At the DFT-HSE06 level, a Ta_Hf center in monoclinic HfO2 (P2_1/c) (charge 0, spin 1/2, about C1 symmetry, nucleus: Hf with 7 O at 2.04 to 2.24 Å, 3.42 Å from the atom with the most spin) (remark: hardly checked against measurements for such a metal; the isotropic part lacks core polarization) shows a ¹⁷⁷Hf principal hyperfine coupling constant (smallest in magnitude) of 22.2 MHz, a ¹⁷⁷Hf principal hyperfine coupling constant (middle by magnitude) of 23.2 MHz and a hafnium-177 hyperfine interaction tensor eigenvalue farthest from zero of 23.8 MHz.